Calculated properties

Task: estimate the GFN1-xTB (tight binding) result for rhombohedral Pb$_{5}$SSe$_{2}$Te$_{2}$ in R$\bar{3}$m, rhombohedral (R-3m order with 43% unlike pairs).
Answer: relative energy taking the R$\bar{3}$m atomic ordering with 29% unlike-species pairs as zero -2.944 meV atom⁻¹